Computed values

According to B2GP-PLYP-D3(BJ)//ωB97X-D3(BJ), the gas-phase dissociation GeH2(thf) → GeH2 + THF (thf: tetrahydrofuran) (remark: not checked against measurements) has a bond cleavage energy at 0 K of 0.81 eV.

According to r²SCAN-D4//ωB97X-D3(BJ), the loss of CF₂ from C₂F₃I to give CFI in the gas phase (parent molecule: trifluoroiodoethylene) (remark: not checked against measurements) has a bond cleavage energy at 0 K of 3.84 eV.

At the PBE0-D3(BJ)//ωB97X-D3(BJ) level, the gas-phase dissociation RuFCl3 → RuFCl2 + Cl (remark: not checked against measurements; a ground state's spin is unsure) shows a bond cleavage energy at 0 K of 2.30 eV.

According to ωB97M-V//ωB97X-D3(BJ), the gas-phase dissociation PH2(OiPr) → PH(OiPr) + H (remark: not checked against measurements) has a bond cleavage energy at 0 K of 3.27 eV.

At the ωB97M-V//ωB97X-D3(BJ) level, gas-phase WO₂S fragmenting into WO₂ and atomic sulfur (remark: not checked against measurements; spin-contaminated) shows a bond cleavage energy at 0 K of 4.31 eV.

At the ωB97M-V//ωB97X-D3(BJ) level, the gas-phase dissociation IrCl2Br2 → IrClBr2 + Cl (remark: not checked against measurements; a ground state's spin is unsure) shows a bond cleavage energy at 0 K of 2.18 eV.

At the PBE0-D3(BJ)//ωB97X-D3(BJ) level, the loss of CO from IrBr(CO)₃ to give IrBr(CO)₂ in the gas phase (remark: not checked against measurements) shows a bond cleavage energy at 0 K of 1.62 eV.

According to ωB97M-V//ωB97X-D3(BJ), gas-phase ZrOCl fragmenting into ZrO and atomic chlorine (remark: not checked against measurements; a ground state's spin is unsure; spin-contaminated) has a bond cleavage energy at 0 K of 4.82 eV.

At the PBE0-D3(BJ)//ωB97X-D3(BJ) level, the gas-phase dissociation Hf(OMe)4(CO) → Hf(OMe)3(CO) + OCH3 (remark: not checked against measurements) shows a bond cleavage energy at 0 K of 4.09 eV.

According to PBE0-D3(BJ)//ωB97X-D3(BJ), the gas-phase dissociation SiMe2(SH) → SiMe(SH) + CH3 (remark: not checked against measurements) has a bond cleavage energy at 0 K of 2.34 eV.

According to B2GP-PLYP-D3(BJ)//ωB97X-D3(BJ), gas-phase CHF₂CN fragmenting into CHFCN and atomic fluorine (parent molecule: difluoroacetonitrile) (remark: not checked against measurements) has a bond cleavage energy at 0 K of 4.50 eV.

At the r²SCAN-D4//ωB97X-D3(BJ) level, the gas-phase dissociation WCp(NO) → W(NO) + Cp (remark: not checked against measurements; a ground state's spin is unsure) shows a bond cleavage energy at 0 K of 4.11 eV.

According to PBE0-D3(BJ)//ωB97X-D3(BJ), the loss of one Ti atom from Ti(SH) to give SH in the gas phase (remark: not checked against measurements; a ground state's spin is unsure) has a bond cleavage energy at 0 K of 3.50 eV.

According to ωB97M-V//ωB97X-D3(BJ), the gas-phase dissociation Bi(OMe)2 → Bi(OMe) + OCH3 (remark: not checked against measurements) has a bond cleavage energy at 0 K of 2.18 eV.

At the ωB97M-V//ωB97X-D3(BJ) level, the gas-phase dissociation Ga(NEt2)2 → Ga(NEt2) + NEt2 (remark: not checked against measurements) shows a bond cleavage energy at 0 K of 0.95 eV.

At the r²SCAN-D4//ωB97X-D3(BJ) level, gas-phase N₂H₂ fragmenting into N₂H and atomic hydrogen (parent molecule: diazene) (remark: not checked against measurements) shows a bond cleavage energy at 0 K of 2.43 eV.

At the r²SCAN-D4//ωB97X-D3(BJ) level, the gas-phase dissociation IrMeF2 → IrF2 + CH3 (remark: not checked against measurements) shows a bond cleavage energy at 0 K of 2.79 eV.

According to CCSD(T)//ωB97X-D3(BJ), the gas-phase dissociation CClI2 → CClI + I (remark: not checked against measurements) has a bond cleavage energy at 0 K of 1.69 eV.

At the CCSD(T)//ωB97X-D3(BJ) level, the gas-phase dissociation AlPhCl → AlPh + Cl (remark: not checked against measurements) shows a bond cleavage energy at 0 K of 3.56 eV.

According to PBE0-D3(BJ)//ωB97X-D3(BJ), gas-phase RuF(CO)₂ fragmenting into Ru(CO)₂ and atomic fluorine (remark: not checked against measurements) has a bond cleavage energy at 0 K of 4.78 eV.

According to PBE0-D3(BJ)//ωB97X-D3(BJ), gas-phase PdOBr fragmenting into PdBr and atomic oxygen (remark: not checked against measurements) has a bond cleavage energy at 0 K of 2.50 eV.

At the CCSD(T)//ωB97X-D3(BJ) level, the gas-phase dissociation GaH2Ph → GaH2 + Ph (remark: not checked against measurements) shows a bond cleavage energy at 0 K of 3.79 eV.

According to PBE0-D3(BJ)//ωB97X-D3(BJ), gas-phase BH₂ fragmenting into BH and atomic hydrogen (remark: not checked against measurements) has a bond cleavage energy at 0 K of 3.72 eV.

According to ωB97M-V//ωB97X-D3(BJ), the gas-phase dissociation C6F5 → C6F4 (SMILES Fc1c#cc(F)c(F)c1F) + F (parent molecule: pentafluorophenyl radical) (remark: not checked against measurements) has a bond cleavage energy at 0 K of 3.92 eV.

According to PBE0-D3(BJ)//ωB97X-D3(BJ), the gas-phase dissociation CrO2H(OiPr) → Cr(O)H(OiPr) + O (remark: not checked against measurements; the double hybrid and the other functionals disagree) has a bond cleavage energy at 0 K of 4.36 eV.

According to r²SCAN-D4//ωB97X-D3(BJ), gas-phase CuCl(CO) fragmenting into Cu(CO) and atomic chlorine (remark: not checked against measurements) has a bond cleavage energy at 0 K of 5.08 eV.

According to ωB97M-V//ωB97X-D3(BJ), the loss of OH from FeO(OH) to give FeO in the gas phase (remark: not checked against measurements; unsure, as CCSD(T) disagrees; the double hybrid and the other functionals disagree; a ground state's spin is unsure) has a bond cleavage energy at 0 K of 3.77 eV.

According to PBE0-D3(BJ)//ωB97X-D3(BJ), the gas-phase dissociation Cu(NH2)(acac) → Cu(acac) + NH2 (acac: acetylacetonato) (remark: not checked against measurements; the double hybrid and the other functionals disagree) has a bond cleavage energy at 0 K of 2.48 eV.

At the r²SCAN-D4//ωB97X-D3(BJ) level, the gas-phase dissociation SiCl3Br → SiCl2Br + Cl (remark: not checked against measurements) shows a bond cleavage energy at 0 K of 4.47 eV.

According to r²SCAN-D4//ωB97X-D3(BJ), the gas-phase dissociation InMe2(nBu) → InMe2 + nBu (remark: not checked against measurements) has a bond cleavage energy at 0 K of 2.25 eV.

According to ωB97M-V//ωB97X-D3(BJ), gas-phase NbOCl₂ fragmenting into NbCl₂ and atomic oxygen (remark: not checked against measurements) has a bond cleavage energy at 0 K of 7.22 eV.

According to PBE0-D3(BJ)//ωB97X-D3(BJ), the gas-phase dissociation EtCHO → CH3CH2CO + H (parent molecule: propanal) (remark: not checked against measurements) has a bond cleavage energy at 0 K of 3.66 eV.